{"formula": "hafnium iridium antimonide HfIrSb", "sg": "No. 216", "case": "in the TiIrSb lattice", "xc": "DD-RSH-CAM", "computed band gap [eV]": 2.1}
{"formula": "LiSr2NS", "sg": "No. 123", "case": "in the LiCa2NS lattice", "xc": "rMGGAC", "remark": "doubtful: so small a gap may close between the k-points", "computed band gap [eV]": 0.0}
{"formula": "lithium indium gallium oxide Li2InGaO4", "sg": "No. 82", "case": "P = 3 GPa", "xc": "B3PW91", "computed band gap [eV]": 4.3}
{"formula": "RbNa2SbO4", "sg": "No. 121", "xc": "hybrid DFT (HSE06)", "computed band gap [eV]": 4.5}
{"formula": "B3 beryllium sulfide", "case": "ε_biax = -1.5% in the (111) plane, all other strains zero", "experiment": "unstrained BeS (F-43m): band gap 5.5 eV", "xc": "DFT (PBEsol)", "computed band gap [eV]": 2.8}
{"formula": "cadmium diarsenide", "sg": "No. 98", "experiment": "band gap 1.0 eV (approximate value, crystalline)", "xc": "hybrid DFT (HSE06)", "computed band gap [eV]": 0.9}
{"formula": "CsRbLiInH6", "sg": "No. 156", "xc": "hybrid DFT (HSE06)", "computed band gap [eV]": 2.6}
{"formula": "Cs3VO4", "sg": "Imm2", "xc": "HISS", "computed band gap [eV]": 5.8}
{"formula": "calcium mercury zinc selenide CaHg2Zn2Se5", "sg": "No. 119", "xc": "hybrid DFT (HSE06)", "computed band gap [eV]": 1.4}
{"formula": "Be2SnGeP4", "sg": "No. 82", "case": "ε_biax = -1.5% in the (001) plane, all other strains zero", "xc": "hybrid DFT (HSE06)", "computed band gap [eV]": 1.5}
{"formula": "Ti2Ag", "sg": "I4/mmm", "case": "+2% uniaxial strain along [100]", "xc": "hybrid DFT (HSE06)", "computed band gap [eV]": 0.0}
{"formula": "HfSH2", "sg": "No. 107", "case": "in the HfSeH2 lattice", "xc": "hybrid DFT (HSE06)", "computed band gap [eV]": 1.3}
{"formula": "CuGePTe", "sg": "No. 160", "xc": "DFT-LDA", "computed band gap [eV]": 0.0}
{"formula": "tantalum iridium silicide TaIrSi", "sg": "No. 216", "case": "biaxially strained by -0.75% in the (001) plane", "xc": "hybrid DFT (HSE06)", "computed band gap [eV]": 1.2}
{"formula": "yttrium indium telluride YInTe2", "sg": "No. 38", "xc": "hybrid DFT (HSE06)", "computed band gap [eV]": 0.3}
{"formula": "rubidium dibromoiodide", "sg": "No. 194", "xc": "hybrid DFT (HSE06)", "computed band gap [eV]": 3.1}